First-principles data

crystal; space group; system; theory; remark; result
an O vacancy near the interface of Al2O3 on GaN(0001); -; 2.7 Å into the amorphous Al2O3 from interface 1, the Ga face, (0001), of GaN against Al2O3, total charge 0, reaction: the O vacancy + H2 → 2 H on its cations; r²SCAN + harmonic transition-state theory; "one path at one site in one model; the reactants have a lower arrangement; only H's modes are counted, with one too many at the saddle; no tunnelling; not checked against measurements"; "kinetic isotope effect on the forward rate, hydrogen over deuterium (at 125 °C) 1.7; kinetic isotope effect on the forward rate, hydrogen over deuterium (at 400 °C) 1.4"
bond cleavage in TiCl4* giving TiCl3* + Cl* on Si-terminated C54-TiSi2(111) after preadsorption of 17.6 Ti atoms nm⁻²; -; 1.36 nm² of surface per periodic cell; harmonic transition-state theory on RPBE//rev-vdW-DF2; "the program warned about an electronic state; may be too fast, as any rise to the separated fragments isn't counted"; log10 of the reaction probability per collision from the gas (300 °C) 0.0
reaction Ru(CH3)Cp(CO)2* + H* → Ru(CH3)(CO)2* + CpH* on Ru(0001); -; -; optB88-vdW//rev-vdW-DF2; this method puts whole depositions too far uphill; reaction energy (each species adsorbed separately) -0.28 eV
Ga2NiCa; Cmcm, orthorhombic; crystal structure from r2SCAN, cell edges a, c, b in order of increasing length; LAK + Boltzmann transport with a constant mean free path; the same calculation in r2SCAN missed its lab check; "apparent carrier density from the size of the mean Hall coefficient at 295 K 14.8 ×10²² cm⁻³; Hall mobility at 295 K per nm of mean free path 0.331 cm²/(V s)"
indium zinc oxide (amorphous, 1 In per 2 Zn); -; "O atom (bonded to 2 In and 2 Zn; 3.19 Å from the defect) at an O vacancy (charge +2; the missing O was bonded to 2 In and 2 Zn; nearest metals In at 2.2 Å, Zn at 2.3 Å, Zn at 2.4 Å, In at 2.6 Å and Zn at 3.4 Å)"; r2SCAN; "not checked against measurements; a learned potential made the glass; includes a lasting rearrangement of the glass; without the cell's charged background, about 0.2 eV higher per unit of positive charge; with the core hole its sign may differ"; "initial-state O 1s binding-energy shift (relative to its element's mean in the defect-free film) 0.52 eV; initial-state O 1s binding-energy shift (relative to the same atom without the defect) 0.17 eV"
F-Si(100) surface (2×1, 1 F on each dimer atom); -; "etch step (*Si)2SiF2 + H2O(g) → (*Si)SiF2(OH) + *SiH (H2O breaking the Si-Si back bond; once the site has reacted with 1 F2), computational cell spanning 1.18 nm² in the surface plane"; transition-state theory on HSE06-D3(BJ)//r²SCAN+rVV10 with a ωB97M-V cluster correction; r2SCAN+rVV10 missed its lab check on barriers; "log10 of the rate of crossing the barrier in s⁻¹ (from the gas at 1 Torr, per free site, 25 °C) -8.9; log10 of the rate of crossing the barrier in s⁻¹ (from the gas at 1 Torr, per free site, 250 °C) -4.4; log10 of the rate of crossing the barrier in s⁻¹ (from the gas at 1 Torr, per free site, 600 °C) -1.9; log10 of the rate constant of crossing the barrier in s⁻¹ (from the adsorbed state, 25 °C) -6.4; log10 of the rate constant of crossing the barrier in s⁻¹ (from the adsorbed state, 250 °C) 1.3; log10 of the rate constant of crossing the barrier in s⁻¹ (from the adsorbed state, 600 °C) 5.3"
non-crystalline HfO2 with 6.7 surface OH groups per square nanometer; -; "reaction BuPO3H2 → O2P(OH)Bu* + H* (by O-H scission; BuPO3H2 = butylphosphonic acid), cell footprint 1.19 nm²"; rev-vdW-DF2//r²SCAN+rVV10; "r2SCAN+rVV10 missed its lab check on barriers; a lower path may exist; one patch of a glass that a learned potential made"; "activation barrier (from the adsorbed state) 0.00 eV; transition-state energy (relative to the separated reactants) -1.91 eV"
gas-phase reaction Ga(OEt)3 + NH3 → Ga(NH2)(OEt)2 + EtOH; -; -; PBE0-D3(BJ); -; "magnitude of the transition state's imaginary frequency 1117 cm-1; N-H distance in the transition state (breaking bond) 1.337 Å; Ga-O distance in the transition state (breaking bond) 1.987 Å; O-H distance in the transition state (forming bond) 1.187 Å; Ga-N distance in the transition state (forming bond) 1.952 Å"
subsurface Cl interstitial at the Al-terminated Al3Ta(110) surface; -; 1.4 Cl atoms/nm², lowest-energy site 2.15–5 Å below the surface; rev-vdW-DF2; metastable, as a structure with a displaced host atom lies over 1 eV lower; "height of Cl above the clean surface's top atoms -3.22 Å; distance from Cl to the nearest Al 2.20 Å; distance from Cl to the nearest Ta 2.31 Å; Bader charge of Cl -1.36 e"
the gas-phase ion-pair formation e⁻ + YCp2 → YCp⁺ + Cp⁻ + e⁻; -; -; B2GP-PLYP-D3(BJ)//ωB97X-D3(BJ); not checked against measurements; thermochemical threshold energy at 0 K 7.92 eV
amorphous-phase In2O3; -; "In atom (bonded to 5 O; 2.91 Å from the defect) at interstitial H (charge -1; as a hydroxyl; nearest metals In at 2.6 Å, In at 2.7 Å, In at 2.8 Å, In at 2.9 Å and In at 2.9 Å)"; HSE06 on r²SCAN geometries; "such values missed their lab check, which had only other elements; a learned potential made the glass; it may ionize in a larger cell; metals trap two of the electrons, and in HSE06 such forms are almost never as stable as charge +1; includes a lasting rearrangement of the glass"; quadrupole coupling C_Q of ¹¹⁵In 166 MHz
beta-gallia; C2/m, monoclinic; substitutional Hg impurity at the Ga site (Hg_Ga), Ga site with O coordination number 6 and average bond distance 2.00 Å, supercell moment 1 μB for charge 0, 0 μB for charge -1; r2SCAN; such values missed their lab check; "relaxation energy (charge 0, from the geometry of charge -1) 0.75 eV; Huang Rhys factor (charge 0, from the geometry of charge -1) 24; effective phonon energy (charge 0, along the 0/-1 configuration coordinate) 23 meV; relaxation energy (charge -1, from the geometry of charge 0) 0.89 eV; Huang Rhys factor (charge -1, from the geometry of charge 0) 29; effective phonon energy (charge -1, along the 0/-1 configuration coordinate) 24 meV"
the aqueous cleavage of the Si-O bond of Si(OH)3-OAs(OH)2 (a cluster model of arsenic-doped oxide) by HF2⁻; -; 3 further explicit waters, etchant at 1 mol/L, associative path; PBE0-D3(BJ)/SMD//B3LYP-D4; "this method missed its lab check; the change with temperature is unreliable"; log10 of the Eyring rate per bond in s⁻¹ (80 °C, 1 mol/L of etchant) 3.6
the sublimation Cu(O2CtBu)(s) → Cu(O2CtBu)(g); -; chain structure, space group P-1, 10 formula units per primitive cell; PBE0-D4//rev-vdW-DF2; the same calculation in rev-vdW-DF2 missed its lab check on differences between like compounds; "static sublimation energy (no vibrations) 259.4 kJ/mol; sublimation enthalpy at 298 K (estimated as the static energy minus 2RT) 254.5 kJ/mol; D4 dispersion part of the static sublimation energy 69.3 kJ/mol"
layer of SiO2 on top of Si3N4; -; "N atom (bonded to 3 Si at 1.71 to 1.76 Å; 1.8 Å from the defect's centre; 2.2 Å into the amorphous Si3N4 from the interface) at a Si dangling bond (backed by two N and one O) (charge +1; 1.9 Å into the amorphous Si3N4 from the interface) in a stack"; PBEsol ΔSCF on HSE06 geometries; "atoms' shifts narrowly missed their lab check; one small model of the interface"; "core-level N 1s binding-energy shift (relative to the mean line inside the amorphous Si3N4 without the defect) 1.31 eV; initial-state part of the N 1s shift (relative to the mean line inside the amorphous Si3N4 without the defect) 1.19 eV; final-state (screening) part of the N 1s shift (relative to the mean line inside the amorphous Si3N4 without the defect) 0.12 eV"
gas-phase reaction Ge(nacnac)2 → Ge(nacnac) + nacnac; -; nacnac: N,N'-dimethyl-2,4-pentanediiminato; a collision-limit estimate on PBE0-D3(BJ); "not checked against measurements; a ground state's spin is unsure"; "log10 of an upper bound on the high-pressure rate constant in s⁻¹ (200 °C) 6.0; log10 of an upper bound on the high-pressure rate constant in s⁻¹ (300 °C) 8.7; log10 of an upper bound on the high-pressure rate constant in s⁻¹ (400 °C) 10.6"
Pt(111) with its terrace covered by 3.7 F per nm²; -; etch step *PtF + *F → PtF2(g) (the Pt is an adatom, and takes F from the terrace), simulation cell with a 1.07 nm² cross-section parallel to the surface; RPBE//r²SCAN+rVV10; "not checked against measurements; its electronic state is in doubt"; reaction energy (to the adsorbed product in its lowest form found) -0.05 eV
gaseous VF3; -; name: vanadium trifluoride; PBE0-D3(BJ)//ωB97X-D3(BJ); not checked against measurements; "vertical ionization energy 10.58 eV; adiabatic ionization energy 10.11 eV; vertical electron affinity 1.35 eV; adiabatic electron affinity 1.74 eV; anion vertical detachment energy 2.39 eV"
alpha-quartz silicon(IV) oxide; -; O–O complex (O_i–O_i), charge +1, spin 1/2, about C2 symmetry, nucleus: O with 1 O at 1.16 Å, part of the defect and with the most spin, mean of 2 alike; HSE06; -; "isotropic ¹⁷O hyperfine coupling a -37.1 MHz; axial ¹⁷O hyperfine coupling b (A∥ = a + 2b) -91.3 MHz; quadrupole coupling eQVzz/h of ¹⁷O 9.19 MHz; field-gradient asymmetry η 0.19; net spin on the atom (in its Voronoi cell) 0.507 electrons; net s spin on the atom (in its PAW sphere) 0.007 electrons"
wurtzite Al0.67Sc0.33N with Be on 4.17% of the cation sites and O on 4.17% of the anion sites; -; stress-free, one quasi-random Al30Sc16Be2N46O2 cell, lowest unconstrained path found for polarization reversal in 48 formula units; r2SCAN; not checked against measurements; switching barrier 54.6 meV per formula unit
amorphous InGaZnO_x (In/Ga/Zn molar ratio 5/1/6); -; 30 In atoms, quenched sample no. 1, free of defects; HSE06 on r²SCAN geometries; "such values missed their lab check, which had only other elements; a learned potential made the glass"; "mean size of the quadrupole coupling C_Q of ¹¹⁵In (over all) 214 MHz; mean size of the quadrupole coupling C_Q of ¹¹⁵In (over the 13 bonded to 5 O) 241 MHz; mean size of the quadrupole coupling C_Q of ¹¹⁵In (over the 15 bonded to 6 O) 181 MHz"
electron attachment to an isolated SiCl3(O2CH) molecule with dissociation into neutral SiCl3 and the O2CH⁻ anion; -; -; PBE0-D3(BJ)//ωB97X-D3(BJ); not checked against measurements; thermochemical threshold energy at 0 K 1.38 eV
amorphous In-Ga-Zn oxide (In:Ga:Zn = 10:1:1); -; "In atom (bonded to 6 O; 3.69 Å from the defect) at an O vacancy holding one H (charge -1; as H on metal; the missing O was bonded to 4 In; nearest metals In at 1.7 Å, In at 1.9 Å, In at 2.2 Å, In at 3.1 Å and In at 3.7 Å)"; HSE06 on r²SCAN geometries; "such values missed their lab check, which had only other elements; a learned potential made the glass; it may ionize in a larger cell; metals trap two of the electrons, and in HSE06 such forms are almost never as stable as charge +1"; quadrupole coupling C_Q of ¹¹⁵In 84 MHz
a-SiN:H ([H] = 20 at.%, cell composition Si44N62H26); -; reaction Si-H + CH3OH → Si-OCH3 + H2 of one molecule with one Si-H bond, one typical site, r(Si–H) = 1.48 Å, CN of attacked Si = 1 H + 3 N, CN of leaving H = 1 Si; r²SCAN on r²SCAN+rVV10 geometries; "barely checked against measurements; the glass is a bond-switching model; probably about 0.2 eV too low, to judge by coupled cluster on molecules"; "transition-state energy (relative to the free gas and the empty glass) 2.49 eV; activation barrier (from the molecule's lowest state beside the bond) 2.04 eV"
threefold-coordinated Ga atom with one dangling bond and three N neighbours, near the interface between SiO2 and the polar faces of Al0.25Ga0.75N; -; 0.6 Å into the Al0.25Ga0.75N from interface 1, the metal face, (0001), of Al0.25Ga0.75N against SiO2, total charge 0, reaction: Ga• + HF → Ga-F + H; LC-ωPBE; "one path at one site in one model; the released atom ends up bonded, not free; an end point may not be fully relaxed; the start is hardly a minimum; not checked against measurements"; energy of the initial state relative to the neutral dangling bond alone and HF in the gas -0.46 eV
aqueous conversion of [Ni(C6H5O7)(OH)(H2O)2]²⁻ (octahedral, triplet, ligand bound by 1 alcohol OH and 2 carboxyl O, protonated at coordinated alcohol O) to [Ni(C6H5O7)(OH)(H2O)]²⁻ (square pyramidal, triplet, ligand bound by 1 alcohol OH and 2 carboxyl O, protonated at coordinated alcohol O); -; "balanced by liquid water; ligand, in any protonation state: citrate"; r²SCAN-D4/SMD//B3LYP-D4 with no outer waters; not checked against measurements; standard Gibbs energy change at 25 °C 12.8 kJ/mol
CH3N(C)CH2CH(CH2)O(ads) on Ni(111); -; -; optB88-vdW//rev-vdW-DF2; the same calculation in rev-vdW-DF2 missed its lab check; formation energy (against CH4(g), NH3(g), H2O(g) and H2(g)) 4.92 eV
wurtzite ZnO doped with 8.33% Cd on the cation sites; -; zero external stress, random alloy modelled by one Zn44Cd4O48 SQS; LDA; not checked against measurements; electromechanical coupling kt² 8.0 %
wurtzite Ga0.75Sc0.25N doped with 8.33% B on the cation sites; -; stress-free, one Ga32Sc12B4N48 SQS, homogeneous ferroelectric reversal along the path through the layered-hexagonal nonpolar reference; r²SCAN+rVV10; -; "volume per cation site (at the transition state) 22.77 Å³; c/a ratio (at the transition state) 1.422; calculated band gap (at the transition state) 1.94 eV"
wet-etch step in which aqueous HF cleaves the Si-H bond on silicon (modeled as the cluster Si(SiH3)3-H); -; 3 extra explicit H2O, [etchant] = 1 M, direct route, no adduct; ωB97M-V/SMD//B3LYP-D4; this method missed its lab check; "Gibbs energy barrier at 25 °C (largest rise from the reactants or any minimum reached first) 106.3 kJ/mol; log10 of the Eyring rate per bond in s⁻¹ (25 °C, 1 mol/L of etchant) -5.8; log10 of the second-order Eyring rate constant per bond in L mol⁻¹ s⁻¹ (25 °C, dilute limit) -5.8"
3C-carborundum; F-43m, cubic; substitutional Ca impurity at the Si site (Ca_Si), defect charge +1, spin moment 3 μ_B, concentration 1·10²⁰ cm⁻³, neglecting scattering by free electrons and holes; HSE06 (partly with r²SCAN force constants) + T-matrix and Boltzmann transport; "the same calculation in r2SCAN missed its lab check on dopants that give free carriers; the defect's scattering is probably a little low; leaves out scattering by the defect's spin or reorientation; may not be converged in the phonon mesh; from a small supercell, whose images affect the defect strongly"; "lattice thermal conductivity at 200 K 193 W/(m K); lattice thermal conductivity at 400 K 138 W/(m K); lattice thermal conductivity at 600 K 107 W/(m K)"
Li single atom + V_Se(top) in free-standing 1T-PtSe2 monolayer; -; -; rev-vdW-DF2 on r²SCAN+rVV10 geometries; the same calculation in r2SCAN+rVV10 missed its lab check; "binding energy (at its deepest site, against the free atom, positive if bound) 2.66 eV; energy relative to the free atom (at the transition state for passing through) -1.48 eV; energy relative to an adatom on the pristine sheet (at its deepest site) -0.65 eV; energy relative to an adatom on the pristine sheet (at the transition state for passing through) 0.53 eV"